Calculated properties

AgBiP2Se6 monolayer with the CuInP2S6 prototype structure, in a form with no polar shift, on its own relaxed lattice; DFT (r2SCAN) (remark: not checked against measurements; it has no polar well); relative energy with respect to the polar structure 0.01 meV per 10-atom cell
reaction Ti(CH3CH(CH3)O)2* → Ti(CH3CH(CH3)O)* + CH3CH(CH3)O* on Si/Ti-terminated Ti5Si3(0001); harmonic transition-state theory on rev-vdW-DF2 (remark: this method missed its lab check on barriers; the program warned about an electronic state; the saddle has no imaginary mode on a rigid slab); log10 of the forward rate constant in s⁻¹ at 200 °C 5.4; log10 of the forward rate constant in s⁻¹ at 300 °C 6.7; log10 of the forward rate constant in s⁻¹ at 400 °C 7.5; 300 °C reverse rate constant per site at unit coverages, log10(k/s⁻¹) 2.3
a-In-Zn-O (cation ratio In:Zn = 1:1), O atom (neighbours Zn at 1.92 Å (which has 4 O), In at 2.10 Å (5 O), In at 2.11 Å (6 O)), defect-free, quenched sample 5, 1 eV broadening, energy scale calibrated to ZnO's measured peak; r2SCAN with a full core hole (remark: such values missed their lab check; a learned potential made the glass); O K-edge XANES onset energy at σ = 0.25 Mb 531.26 eV; centre of gravity of the oxygen K-edge X-ray absorption spectrum over 528–548 eV 538.27 eV; photon energy of the 1st of 3 absorption maxima at the oxygen K edge 532.9 eV; position of the 2nd of 3 oxygen K-edge absorption peaks 537.7 eV; energy of the 3rd of 3 peaks in the O K-edge XAS spectrum 544.8 eV
Nb (space group Im-3m), Cd migration by the vacancy mechanism, on Nb's site, paired with a vacancy of Nb; DFT (r2SCAN); Bader atomic charge of cadmium in the transition-state configuration -0.70 e; μ(Cd) at the transition state 0 μB; transition-state relaxation volume -6.1 Å³; shortest Cd-Nb interatomic distance at the saddle point 2.90 Å